Computed values

With PET-OMAD-S (machine-learned potential), we obtain for Ag2GeSiS4 (space group Pmn2_1) a bulk modulus of 49 GPa.